compound, space group, functional, theoretical minimum direct energy gap [eV]
CsRb2KS4, Pmm2, HSE06, 2.93